ZnBe2Cd2Te5 in R3m, rhombohedral was studied in SevenNet-0 (machine-learned potential), where its formation enthalpy equals -0.4 eV/atom.